DFT results

β-Ga2O3:F (C2/m, [F] = 9.5×10²⁰ cm⁻³, on 1.67% of O sites), neutral dopant in a periodic supercell, site coordinated by 3 Ga (1 tetrahedral), undoped r2SCAN lattice parameters, Cs site symmetry, without SOC
functional: r²SCAN
remark: the same calculation in HSE06 missed its lab check; another form is close in energy, and other methods may prefer it
computed energy gap change of the dopant-free host with an equal number of excess electrons in a homogeneous neutralizing background: -0.012 eV
optical band gap widening (undoped host, same electron concentration, jellium background): 1.039 eV
optical effective mass m*_opt of the dopant-free host with as many extra electrons and a uniform neutralizing background: 0.425 m_0
bare plasma frequency ωp of the dopant-free host with equally many electrons in jellium: 1.76 eV